Calculated properties

r2SCAN gives Ta₈W₂Ru intermetallic [C2/m] a V/N of 17.1 Å^3/atom. r2SCAN+U gives CuMgMn₃O₈ (copper magnesium manganese oxide) [Cm] a V/N of 10.8 Å^3/atom. r2SCAN+rVV10 gives (NH₄)₂SnF₆ [P3̄m1] a V/N of 8.5 Å^3/atom. r2SCAN gives MnTiVSe₂S₂ [Cm] a V/N of 19.2 Å^3/atom. r2SCAN gives Ce3Al4Si6 [P-3m1] a V/N of 21.0 Å^3/atom. r2SCAN+rVV10 gives BiSe₂Br₄ [P1̄] a V/N of 33.5 Å^3/atom. r2SCAN gives K3PaF7 [Cm] a V/N of 19.4 Å^3/atom. r2SCAN gives ScRh₄In₃ intermetallic [I4/mmm] a V/N of 16.4 Å^3/atom. r2SCAN predicts that CoNi₂Bi₂S₂ (cobalt nickel bismuth sulfide) [C2/m] has a V/N of 18.3 Å^3/atom. r2SCAN predicts that Mn₃PdAl₄ intermetallic [Pmmm] has a V/N of 13.9 Å^3/atom. r2SCAN gives V₂FeNiIr₂Al₂ [P4̄m2] a V/N of 13.0 Å^3/atom. r2SCAN gives Pd₁₃B₂ (palladium boride) [P1̄] a V/N of 14.1 Å^3/atom.